Calculations on a slab model of the monoclinic HfO2 (-111) surface (P21/c, free-standing, 6 cation layers) (both faces carrying 2 H2O each, La-doped (2 La for Hf, 1 V_O) per 44 Å² cell, dopants in the middle of the film) with r2SCAN+rVV10 (remark: not checked against measurements; sensitive to the arrangement of H; the k-mesh can miss a band edge) yield an E_vac − E_VBM at the surface with the higher E_vac of 6.65 eV, an ionization energy of the surface with the lower vacuum level of 6.33 eV, a χ (face with higher E_vac) of 2.82 eV, a lower-vacuum-level-side electron affinity of 2.50 eV and a calculated energy band gap (counting any surface states) of 3.83 eV.

Calculations on Sb6 cluster on Ag(111) (lowest-energy structure found, unreacted with the surface) with RPBE (remark: the same calculation in r2SCAN+rVV10 missed its lab check; a larger cell may hold a lower, longer shape) yield a cluster binding energy per atom vs. separated adatoms on the surface (positive = bound) of 0.39 eV, an energy to remove one atom from the cluster as an isolated adatom of 0.26 eV, a binding energy per atom relative to free atoms (positive = bound) of 2.43 eV, an energy to split into supported clusters of 4 and 2 atoms of 0.15 eV and an energy to split into supported clusters of 3 and 3 atoms of -0.26 eV.

Calculations on the aqueous oxidation of the Si-P bond of SiH2(OH)-PH2 (a cluster model of phosphorus-doped silicon) by H2O2 with HCl (3 further explicit waters, etchant at 1 mol/L, its parts already together, multistep oxidation) with PBE0-D3(BJ)/SMD//B3LYP-D4 (remark: this method missed its lab check) yield a ΔG‡ at 25 °C (maximum rise in G from the reactants or any prior minimum) of 82.2 kJ mol⁻¹ and a log₁₀(k_TST/s⁻¹) per bond (25 °C, [preassociated etchant] = 1 M) of -1.6.

Calculations on Zr_{Hf}-Ta_{Hf} in baddeleyite-type hafnium dioxide (charge 0, spin 1/2, about C1 symmetry, nucleus: Zr with 7 O at 2.04 to 2.28 Å, part of the defect, 3.4 Å from the atom with the most spin) with HSE06 yield an atomic spin population (Voronoi partitioning) of 0.017 electrons, a spin-up minus spin-down s occupation in the atom's PAW sphere of 0.001 electrons and a Nd↑ − Nd↓ in the atom's PAW sphere of 0.012 electrons.

Calculations on an O atom (bonded to 2 In and 2 Ga; 3.11 Å from the defect) at an O vacancy holding one H (charge -1; as H on metal; the missing O was bonded to 1 In, 1 Ga and 1 Zn; nearest metals In at 1.7 Å, Ga at 1.8 Å, Ga at 2.7 Å, Ga at 3.1 Å and In at 3.7 Å) in a-InGaZnO (In:Ga:Zn = 3:2:1) with r2SCAN (remark: not checked against measurements; a learned potential made the glass; metals trap two of the electrons, and in HSE06 such forms are almost never as stable as charge +1; includes a lasting rearrangement of the glass; without the cell's charged background, about 0.2 eV higher per unit of positive charge; with the core hole its sign may differ) yield an initial-state O 1s core-level binding energy shift relative to the O average in the defect-free film of -0.11 eV and an initial-state O 1s core-level binding energy shift relative to the same atom in the defect-free structure of 0.02 eV.

With HSE06 on r2SCAN geometries, we obtain for an In atom (bonded to 5 O; 3.28 Å from the defect) at an O vacancy (charge 0; the missing O was bonded to 5 Zn; nearest metals Zn at 1.7 Å, Zn at 1.8 Å, Zn at 2.0 Å, Zn at 2.1 Å and Zn at 2.5 Å) in indium zinc oxide (amorphous, 1 In per 2 Zn) (remark: such values missed their lab check, which had only other elements; a learned potential made the glass; it may ionize in a larger cell) a ¹¹⁵In nuclear quadrupole coupling constant (C_Q) of -186 MHz.

Calculations on a Sc_{Al} center in alpha-aluminium oxide (1×10²⁰ defects per cm³ in the -1 charge state, 1 unpaired spin each, without phonon-carrier scattering, isotropic average) with HSE06 (partly with r2SCAN force constants) + T-matrix and Boltzmann transport (remark: the same calculation in r2SCAN missed its lab check on dopants that give free carriers; the defect's scattering is probably a little low; leaves out scattering by the defect's spin or reorientation) yield a κ_lat at 300 K with the defect modeled as a pure force-constant perturbation of 30.2 W/(m K).

With HSE06, we obtain for an O vacancy near the monoclinic-ZrO2(001)/amorphous-SiO2 interface (2.6 Å from interface 2 on the m-ZrO2 side, 4-fold Zr-coordinated site) (remark: one site in one model; this method missed its lab check) a one third of the trace of the 91Zr hyperfine tensor A, atom with the most spin, charge state +1 of -14.5 MHz.

Calculations on the prereactive complex in the gas-phase abstraction reaction of IrH(CO)4 with NH2 forming Ir(CO)4 and NH3 (calculated as a doublet) with ωB97X-D3(BJ) yield a ΔS(298 K, 1 bar) relative to separated reactants of -103.9 J/(mol K), a q_Hirshfeld (first reactant fragment) of 0.01 e and a fragment spin population of reactant 1 of 0.05.

Calculations on an In atom (with a share of the trapped electrons; neighbours O at 2.14, 2.25, 2.26 and 2.27 Å; nearest metal In at 3.03 Å; 3.35 Å from the defect) at interstitial H (charge -1; as a hydroxyl; nearest metals Zn at 2.5 Å, In at 2.6 Å, In at 2.6 Å, In at 2.7 Å and In at 3.1 Å) in indium zinc oxide (amorphous, 5 In per 1 Zn) with r2SCAN ΔSCF (remark: not checked against measurements; a learned potential made the glass; it may ionize in a larger cell; metals trap two of the electrons, and in HSE06 such forms are almost never as stable as charge +1; includes a lasting rearrangement of the glass; without the cell's charged background, about 0.2 eV higher per unit of positive charge) yield an In 3d core-level binding energy shift relative to the In average in the defect-free film of -0.49 eV.

With transition-state theory on ωB97M-V//r2SCAN+rVV10, we obtain for the reaction H2(g) + CH3* → H* + CH4(g) (exchange with a surface group; the molecule's H atom bonds to the surface group's C atom, and the rest of the molecule stays on the surface) at a surface Ga atom on otherwise uncovered (110) surface of GaSb (neighbouring Sb site occupied by H, cell area 1.58 nm²) (remark: not checked against measurements) a log10 of the reaction rate per free site in s⁻¹ from the gas at 1 Torr and 400 °C of -9.4, a log10 of the reaction rate per free site in s⁻¹ from the gas at 1 Torr and 550 °C of -7.1 and a log10 of the reaction rate per free site in s⁻¹ from the gas at 1 Torr and 700 °C of -5.5.

With r2SCAN+rVV10//rev-vdW-DF2, we obtain for cleavage of the ring–SiCl2 bond in cyclo[C(CH2CH3)(SiCl2)CHCHCHCH]*, giving (EtCp)* and SiCl2*, on the (010) face of NiSi terminated by Ni/Si (axes b < a < c) (remark: not checked against measurements) a reaction energy with each species adsorbed separately of -0.53 eV.

Calculations on outward diffusion of F at the Al-terminated γ-TiAl(110) surface (indices of the four-atom cell, the most weakly bound atom of an adsorbed layer of 4.4 F atoms/nm² (3 per cell), with the others left on the surface, from its most stable site up to 2.15 Å deep to that on the surface) with RPBE on rescaled rev-vdW-DF2 geometries (remark: not checked against measurements; the saddle leads to a state with another adatom moved; not the effective barrier, as the route passes a lower minimum that would trap the atom) yield a saddle-point energy relative to the initial site, ZPE not included of -0.03 eV.

With PBEsol ΔSCF on r2SCAN+rVV10 geometries, we obtain for a surface O atom (bonded to H and Ta, and to Al of the adsorbate; 0.7 Å below the adsorbate-free surface's top heavy atom; one of 2 alike) beside the adsorbed product of the step O-H* + O-AlMe(OiPr)* → (O)2Al(OiPr)* + CH4 (earlier: AlMe2(OiPr) monomer binds at O-H and loses Me as CH4) on non-crystalline Ta2O5 carrying 4.7 OH per nm² of surface (0.79 nm⁻² coverage) (remark: its lab check passed, but had no case like this; one small patch, and a learned potential made the glass; the surface is metastable, as it has a lower form; the product may have lower forms) an O 1s binding energy (referenced to the vacuum level of the adsorbate-free surface, calibrated to one measured line) of 537.68 eV and a binding energy offset of the oxygen 1s photoemission peak from the substrate's own peak of 2.34 eV.

With r2SCAN, we obtain for N on O's site next to Zn on In's site in bixbyite In2O3 (Ia-3) (charge +2, C1 symmetry, local vibrational mode: the only one, mainly a stretch of O-N) a mode kinetic energy fraction on the defect N of 0.53, a modal KE fraction (O neighbour, 1.26 Å from defect N) of 0.47 and a displacement angle θ relative to ⟨110⟩ (defect N) of 8 degrees.

Calculations on N on Si's site with added H near the SiO2/Si(001) interface, model 2 (0.8 Å into the a-SiO2 from interface 1) with HISS (remark: one site in one model; includes a wider rearrangement of the stack; not checked against measurements) yield an energy released on binding a free H atom, with the defect in charge state -1 both before and after of 1.33 eV.

Calculations on a gain peak (mostly the O-H stretch of hydrogen-bonded OH bonded to Si) in the infrared difference spectrum (after less before, reacting groups only, field normal to the surface, 20 cm-1 line width) of the step O-HfCl3* + iPrOH → O-HfCl2(OiPr)* + HCl (earlier: HfCl4 binds at O-H and loses Cl as HCl) on α-cristobalite SiO2(101) with 4.9 single silanols per nm² (1.6 nm² cell) with r2SCAN+rVV10 (remark: such values missed their lab check in r2SCAN+rVV10; the product may have lower forms) yield a harmonic wavenumber of 3565 cm^-1.

With rev-vdW-DF2, we obtain for SiClN(CH3)2 adsorbed on Sc/Si-terminated ScSi(010) (axes c < a < b) (remark: this method missed its lab check; some starts fell apart, so it may be short-lived) a formation energy, gas references CH4, NH3, SiH4, HCl and H2 of -0.47 eV.

With DD-r2SCAN + one-dimensional multiphonon theory with HSE06 coupling, we obtain for Pd on Al's site in wurtzite AlN (P63mc) (net spin 2 μB at charge +1 and 3 μB at charge 0) (remark: such values missed their lab check badly, and real capture can be far faster) a hole capture cross section by direct multiphonon emission at 300 K for the defect in charge state 0 of 9.8e-17 cm².

With ωB97X-D3(BJ), we obtain for the product complex formed when Ta(N(CH3)2)5 is protonolyzed by H2O2 in the gas phase to Ta(N(CH3)2)4(OOH) and HN(CH3)2 (2S+1 = 1) a H–N separation for the bond created by the reaction of 1.02 Å and a H–N Mayer BO (bond made in the reaction) of 0.93.

Calculations on N_{i}-Sc_{Ga} in wurtzite gallium(III) nitride (#186) (charge -1, C1 symmetry, local vibrational mode: the 5th highest of 5, in a phonon gap) with r2SCAN (remark: its lab check passed, but had no case like this; the structure may be metastable in r2SCAN) yield a ν_harm(¹⁵N) − ν_harm(¹⁴N) for isotopic substitution of the defect N of -3.7 cm^-1 and a Δω_harm (¹⁴N → ¹⁵N, one N at 1.45 Å from the defect N) of -5.2 cm^-1.

With B3LYP-D4/C-PCM with no outer waters, we obtain for aqueous-phase [Rh(NH2OH)(H2O)5]3+ (octahedral, singlet, ligand bound by 1 amine N, protonated at O on N; ligand, in any protonation state: hydroxylamine) a largest harmonic wavenumber of 3770 cm^-1.

With harmonic transition-state theory on optB88-vdW//rev-vdW-DF2, we obtain for the surface step AlH3* + CuI* → AlH3I* + Cu* on the Al/Cu-terminated (001) surface of η2-CuAl, indexed with b < c < a (remark: the same calculation in rev-vdW-DF2 missed its lab check on barriers) a common logarithm of the rate constant of the forward reaction in s⁻¹ per site, at 200 °C and unit coverages of 4.0, a common logarithm of the rate constant of the forward reaction in s⁻¹ per site, at 300 °C and unit coverages of 5.4, a common logarithm of the rate constant of the forward reaction in s⁻¹ per site, at 400 °C and unit coverages of 6.3 and a log10 of the backward rate constant in site⁻¹ s⁻¹ at 300 °C and unit coverages of 8.5.

With r2SCAN + T-matrix and Boltzmann transport, we obtain for a Cl_{Sb} center in zinc-blende aluminium antimonide (charge state 0, off-center Cl resembling a vacancy-interstitial pair, defect density 1e20 cm⁻³) (remark: this method missed its lab check) an average defect scattering rate of 0.5 THz phonons from mass contrast alone of 0.032 ns⁻¹, an average defect scattering rate of 1 THz phonons from mass contrast alone of 0.54 ns⁻¹, an average defect scattering rate of 1.5 THz phonons from mass contrast alone of 3.5 ns⁻¹, an average defect scattering rate of 2 THz phonons from mass contrast alone of 14 ns⁻¹ and an average defect scattering rate of 3 THz phonons from mass contrast alone of 74 ns⁻¹.

Calculations on a single Co adatom on Co(0001) with Sb in a quarter of its top layer with transition-state theory on RPBE (remark: not checked against measurements; the adatom is metastable, as it's lower once it enters or rearranges the surface; the added element's arrangement is assumed) yield a single-path hopping rate in the most favourable direction at 25 °C of 48000 s⁻¹, a single-path hopping rate in the most favourable direction at 100 °C of 1.7e+06 s⁻¹, a single-path hopping rate in the most favourable direction at 250 °C of 9.6e+07 s⁻¹ and a single-path hopping rate in the most favourable direction at 400 °C of 9.1e+08 s⁻¹.

Calculations on the SiH2N(CH3)2 + CHF3 abstraction channel of the gas-phase SiH3N(CH3)2 + CF3 reaction with transition-state theory with Eckart tunneling on PBE0-D3(BJ)//ωB97X-D3(BJ) yield a log10 of the high-pressure-limit rate constant (cm³ molecule⁻¹ s⁻¹) at 100 °C of -14.1, a log10 of the high-pressure-limit rate constant (cm³ molecule⁻¹ s⁻¹) at 200 °C of -14.0, a log10 of the high-pressure-limit rate constant (cm³ molecule⁻¹ s⁻¹) at 300 °C of -14.0 and a log10 of the high-pressure-limit rate constant (cm³ molecule⁻¹ s⁻¹) at 400 °C of -13.9.

With DD-PBE0 on HSE06 geometries, we obtain for a Co_{Si} center in sinoite (disilicon dinitride oxide) (charge 0, spin 5/2, about C1 symmetry, nucleus: N with 2 Si at 1.70 to 1.71 Å and 1 Co at 1.83 Å, 1.83 Å from the atom with the most spin) a ¹⁴N isotropic hyperfine coupling constant of 9.60 MHz, a dipolar hyperfine coupling T of ¹⁴N (A∥ = A_iso + 2T) of -1.81 MHz, a ¹⁴N quadrupole coupling constant e²qQ/h of -0.81 MHz and an atomic spin population (Voronoi partitioning) of 0.356 electrons.

With r2SCAN, we obtain for a Ga atom (bonded to 5 O; to 4 O without the defect; 2.48 Å from the defect) at interstitial H (charge -1; as a hydroxyl; nearest metals Ga at 2.3 Å, Ga at 2.5 Å, In at 2.6 Å, Ga at 2.6 Å and In at 2.9 Å) in amorphous In-Ga oxide (In:Ga = 1:1) (remark: not checked against measurements; a learned potential made the glass; metals trap two of the electrons, and in HSE06 such forms are almost never as stable as charge +1; includes a lasting rearrangement of the glass; without the cell's charged background, about 0.2 eV higher per unit of positive charge; with the core hole its sign may differ) an initial-state Ga 1s core-level binding energy shift relative to the Ga average in the defect-free film of -0.20 eV and an initial-state Ga 1s core-level binding energy shift relative to the same atom in the defect-free structure of -0.19 eV.

Calculations on Al on Si's site near the interface of pseudomorphic Si0.75Ge0.25 on Si(001) (2.0 Å into the Si from interface 1, at a site bonded to 4 Si, Fermi level at the VBM of Si0.75Ge0.25, against fcc Al and Si) with HSE06 (remark: one site in one model; a hybrid's energy for a metal is a doubtful reference; not checked against measurements) yield a formation energy for a defect charge of -1 of 1.07 eV.

With optB86b-vdW on r2SCAN geometries, we obtain for vacancy-assisted vanadium migration in cubic RhAl (rhodium aluminide) (#221) (substituting for Al, as a complex with a vacant Al site) (remark: not checked against measurements; activation energies built on it missed their lab check) an Em (3D) of 2.72 eV and an energy of the highest solute–vacancy exchange transition state above the lowest-energy solute–vacancy pair of 2.72 eV.

Calculations on an As_{In} center in ZB indium(III) phosphide (q = +1, S = 1/2, n_def = 1 × 10²⁰ cm⁻³, no scattering by free electrons or holes) with HSE06 (partly with r2SCAN force constants) + T-matrix and Boltzmann transport (remark: the same calculation in r2SCAN missed its lab check on dopants that give free carriers; leaves out scattering by the defect's spin or reorientation; from a small supercell, whose images affect the defect strongly) yield an average defect scattering rate of 0.5 THz phonons from mass contrast alone of 0.0055 ns⁻¹, an average defect scattering rate of 1 THz phonons from mass contrast alone of 0.11 ns⁻¹, an average defect scattering rate of 1.5 THz phonons from mass contrast alone of 0.88 ns⁻¹, an average defect scattering rate of 2 THz phonons from mass contrast alone of 6.2 ns⁻¹ and an average defect scattering rate of 3 THz phonons from mass contrast alone of 34 ns⁻¹.

Calculations on the reaction H* + H* → H2(g) (recombinative desorption) at two bonded surface atoms (Ga-H and As-H) on otherwise clean In0.5Ga0.5As(110) (1.46 nm² cell) with transition-state theory on rev-vdW-DF2//r2SCAN+rVV10 (remark: r2SCAN+rVV10 missed its lab check on barriers; a higher saddle may lie on the way; one random arrangement of the alloy) yield a base-10 logarithm of the barrier-crossing rate constant in s⁻¹ at 400 °C of 4.5, a base-10 logarithm of the barrier-crossing rate constant in s⁻¹ at 550 °C of 6.1 and a base-10 logarithm of the barrier-crossing rate constant in s⁻¹ at 700 °C of 7.2.